## BaZnO$_{2}$ [Cmcm, No. 63], neutral V$_{\mathrm{Ba}}$ defect, 32-atom host supercell, chemical potentials taken from the elemental phases
r2SCAN+D4 results
energy of formation: 7.82 eV

## La$_{5}$PSe$_{4}$ [I4/mmm, No. 139]
DFT-PBEsol results
N(E) within ~0.2 eV of E$_{F}$: 0.494 states/eV per atom

## Hf5ZrN5 [C2/m]
v2-sregTM results
N(E) within ~0.4 eV of E$_{F}$: 0.362 states/eV per atom

## Co$_{2}$NiAg [P4mm, No. 99]
MACE-MPA-0 (machine-learned potential) results
mean atomic volume: 12.8 A^3/atom

## TaFe4Al3 [P4/mmm], (110) surface, 6.2 Å film
DFT-HSE06 results
net magnetic moment μ: 1.11 μB per atom

## Cd$_{8}$SeTe$_{7}$ [R3m, No. 160]
M05 results
calculated width of the largest electronic gap close to E$_{F}$: 2.193 eV
calculated HOMO-LUMO energy gap ΔE$_{HL}$: 2.193 eV

## Ti$_{6}$BP$_{2}$ [P$\bar{6}$2m, No. 189], neutral H$_{\mathrm{i}}$ defect, 27-atom host supercell, chemical potentials taken from the elemental phases
TM results
remark: doubtful: it includes the strain energy of another functional's geometry
energy of formation: -0.22 eV

## Rb$_{8}$K$_{4}$AsP$_{3}$ [Imm2, No. 44]
DFT-HSE06 results
P–neighbour distance averaged over the 11 closest atoms: 3.635 Å